Within PBEsol+DMFT, a (11-20) slab of FeIr$_{2}$Pd in R-3m (film thickness 4.0 Å) is found to have a max. long-lived d moment (PM state) of 2.443 Bohr magnetons and a max. instantaneous d moment of 2.751 Bohr magnetons.